First-principles data

rev-vdW-DF2 gives In5Ga3Se7S (space group P3m1) (+0.8% biaxial strain in the (0001) plane) an E(ε) − E(0) of 0.849 meV/atom and an average in-plane normal stress (+ tensile, − compressive) of 0.640 GPa.
PET-OMat-S (machine-learned potential) gives TaPd₆Al (space group P4/mmm) (-1% uniaxial deformation along [001]) an E(ε) − E(0) of 0.697 meV/atom and an axial stress under uniaxial loading (tensile positive) of -1.423 GPa.
PET-OMat-S (machine-learned potential) predicts that Ag3AsS4 (space group Pmn21) (+1% biaxial strain in the (100) plane) has an E(ε) − E(0) of 1.044 meV/atom and an average in-plane normal stress (+ tensile, − compressive) of 0.704 GPa.
r²SCAN predicts that beta-HgS (space group F4̄3m) (-1.2% uniaxial deformation along [111]) has an E(ε) − E(0) of 0.704 meV/atom and an axial stress under uniaxial loading (tensile positive) of -0.710 GPa.
PBEsol gives Cu₄Ge₂TeSSe₄ (space group Cm) ((010) biaxial strain, ε∥ = -3%, ε⊥ = 0) an E(ε) − E(0) of 21.23 meV/atom and an average in-plane normal stress (+ tensile, − compressive) of -5.512 GPa.
SevenNet-0 (machine-learned potential) predicts that Mn4FeNi3 (space group Pmmm) (+1% uniaxial strain along [010]) has an E(ε) − E(0) of 0.575 meV/atom and an axial stress under uniaxial loading (tensile positive) of 1.543 GPa.
HSE06 gives MnNi5 (space group P-62m) (-1.5% biaxial strain in the (0001) plane) (remark: doubtful) an E(ε) − E(0) of 5.570 meV/atom and an average in-plane normal stress (+ tensile, − compressive) of -5.199 GPa.
PET-OMat-S (machine-learned potential) gives AgNi8In3 (space group R3m) (+0.5% biaxial strain in the (10-10) plane) an E(ε) − E(0) of 0.368 meV/atom and an average in-plane normal stress (+ tensile, − compressive) of 0.859 GPa.
PBEsol gives D019 Fe₃Ge (space group P6₃/mmc) ((0001) biaxial strain, ε∥ = -3.6%, ε⊥ = 0) (remark: doubtful) an E(ε) − E(0) of 49.16 meV/atom.
rMS-RPBEl predicts that La₂Pd₄Al₃Si (space group P4̄m2) ((100) biaxial strain, ε∥ = +2.4%, ε⊥ = 0) has an E(ε) − E(0) of 15.41 meV/atom and an average in-plane normal stress (+ tensile, − compressive) of 5.144 GPa.
MACE-MPA-0 (machine-learned potential) gives wurtzite-derived beta-CuGaO₂ (-0.8% isotropic strain within the (010) plane) an E(ε) − E(0) of 0.519 meV/atom and an average in-plane normal stress (+ tensile, − compressive) of -0.802 GPa.
PET-OMat-S (machine-learned potential) predicts that La₄Ti₃O₁₂ (space group R3̄) (+0.8% isotropic strain within the (0001) plane) has an E(ε) − E(0) of 1.606 meV/atom and an average in-plane normal stress (+ tensile, − compressive) of 2.534 GPa.
PET-OMat-S (machine-learned potential) gives A15 Nb3Si (space group Pm-3n) (-2.25% biaxial strain in the (001) plane, other dimensions held) an E(ε) − E(0) of 21.04 meV/atom and an average in-plane normal stress (+ tensile, − compressive) of -9.595 GPa.
r2SCAN+D3(BJ) gives Hf₂Sn₃Se₁₀ (space group C2/m) ((001) biaxial strain, ε∥ = +1.5%, ε⊥ = 0) an E(ε) − E(0) of 3.002 meV/atom and an average in-plane normal stress (+ tensile, − compressive) of 1.258 GPa.
PBEsol gives Cd₃HgS₂Se₂ (space group R3m) (+1.6% isotropic strain within the (112̄0) plane) an E(ε) − E(0) of 3.220 meV/atom and an average in-plane normal stress (+ tensile, − compressive) of 1.322 GPa.
PBEsol predicts that Hg2Ge2PAs3 (space group C2) (-1% biaxial strain in the (001) plane) has an E(ε) − E(0) of 1.977 meV/atom and an average in-plane normal stress (+ tensile, − compressive) of -1.233 GPa.
SevenNet-l3i5 (machine-learned potential) predicts that HfZr₃N₄ (space group C2/m) (+0.75% uniaxial deformation along [100]) has an E(ε) − E(0) of 0.539 meV/atom and an axial stress under uniaxial loading (tensile positive) of 1.899 GPa.
PBEsol predicts that wurtzite InN (space group P63mc) (+1.5% biaxial strain in the (0001) plane) has an E(ε) − E(0) of 5.050 meV/atom and an average in-plane normal stress (+ tensile, − compressive) of 3.571 GPa.
SG4 predicts that InGa₃Sb₂As₂ (space group P3m1) (+3.6% [11̄00] uniaxial strain, lateral dimensions fixed) has an E(ε) − E(0) of 9.394 meV/atom and an axial stress under uniaxial loading (tensile positive) of 3.044 GPa.
SevenNet-0 (machine-learned potential) gives CoPt₅Zn₄ (space group P4/mmm) ((001) biaxial strain, ε∥ = +1%, ε⊥ = 0) an E(ε) − E(0) of 3.481 meV/atom and an average in-plane normal stress (+ tensile, − compressive) of 3.723 GPa.
SevenNet-0 (machine-learned potential) predicts that Y₅AgSe₈ (space group I4̄) (sheared by +2.25% between the [001] and [100] axes) has an E(ε) − E(0) of 0.587 meV/atom and a shearing stress of 0.345 GPa.
Stillinger-Weber (force field) gives Hg₅S₂Te₃ (space group I4̄m2) (sheared by +2.25% between the [001] and [110] axes) an E(ε) − E(0) of 0.992 meV/atom and a shearing stress of 0.474 GPa.
MACE-MPA-0 (machine-learned potential) predicts that Mn₂C (space group Pnnm) (-0.8% uniaxial deformation along [010]) has an E(ε) − E(0) of 0.378 meV/atom and an axial stress under uniaxial loading (tensile positive) of -1.648 GPa.
r²SCAN predicts that SbGa₃Se₄Te₂ (space group Cm) (+1.6% uniaxial deformation along [100]) has an E(ε) − E(0) of 0.931 meV/atom and an axial stress under uniaxial loading (tensile positive) of 0.675 GPa.